According to DFT (r2SCAN), triclinic strontium tin niobium oxide Sr4Sn11NbO16 [No. 1] has a formation energy from the elements of -1.82 eV per atom.